{"formula": "Zr2S", "sg": "P63/mmc, #194", "case": "under 10 GPa", "xc": "GFN1-xTB (tight binding)", "mean density of states in a window of roughly ±0.2 eV centred on EF [states/eV per atom]": 3.010}
{"formula": "MoTiCN", "sg": "R3m, #160", "case": "under 9 GPa", "xc": "r2SCAN meta-GGA", "mean density of states in a window of roughly ±0.2 eV centred on EF [states/eV per atom]": 0.354, "Fermi-surface average of vF [10⁵ m/s]": 5.704}
{"formula": "C15 Cr2Ti", "xc": "GGA-PBEsol", "mean density of states in a window of roughly ±0.2 eV centred on EF [states/eV per atom]": 0.545}
{"formula": "ordered Fe3Sn0.5Si0.5", "sg": "P4/mmm, #123", "case": "uniaxially strained by +3.6% along [110]", "xc": "GGA-PBEsol", "mean density of states in a window of roughly ±0.2 eV centred on EF [states/eV per atom]": 0.810, "spin polarisation in the vicinity of the Fermi level [%]": -23.23, "max. atomic spin moment ms [μ_B]": 2.612, "elastic strain energy [meV atom⁻¹]": 3.263, "axial stress under uniaxial loading (tensile positive) [GPa]": 1.799}
{"formula": "Pd8NbTi", "sg": "P4/m, #83", "xc": "r2SCAN meta-GGA", "mean density of states in a window of roughly ±0.2 eV centred on EF [states/eV per atom]": 0.841}
{"formula": "ZnRh4Zr2Sc", "sg": "R-3m, #166", "case": "(11-20) biaxial strain, ε∥ = +3%, ε⊥ = 0", "xc": "GGA-PBEsol", "mean density of states in a window of roughly ±0.2 eV centred on EF [states/eV per atom]": 0.649, "elastic strain energy [meV atom⁻¹]": 31.10, "⟨σ∥⟩ (tension positive) [GPa]": 9.858}
{"formula": "SnAlCo4Zr4", "sg": "C2/m, #12", "xc": "r2SCAN meta-GGA", "mean density of states in a window of roughly ±0.2 eV centred on EF [states/eV per atom]": 0.950}
{"formula": "NiMo4Ta", "sg": "P3m1, #156", "xc": "GGA-PBEsol", "mean density of states in a window of roughly ±0.2 eV centred on EF [states/eV per atom]": 1.119}
{"formula": "Al4Nb", "sg": "I4/m, #87", "xc": "DFT-LDA", "mean density of states in a window of roughly ±0.2 eV centred on EF [states/eV per atom]": 0.542}
{"formula": "AgRh7", "sg": "Fm-3m, #225", "case": "(001) in-plane biaxial strain of -1.2%", "xc": "optB86b-vdW", "mean density of states in a window of roughly ±0.2 eV centred on EF [states/eV per atom]": 1.576}
{"formula": "SnHf2Te6", "sg": "C2/m, #12", "case": "at the lattice parameters of Hf2VTe6", "xc": "HSE06+D3(BJ)", "mean density of states in a window of roughly ±0.2 eV centred on EF [states/eV per atom]": 0.285}
{"formula": "Ni4Pd3", "sg": "I4/mmm", "case": "on the lattice of Ni4Ag3", "xc": "BEEF-vdW", "mean density of states in a window of roughly ±0.2 eV centred on EF [states/eV per atom]": 1.454, "spin polarisation in the vicinity of the Fermi level [%]": -73.67, "max. atomic spin moment ms [μ_B]": 0.798}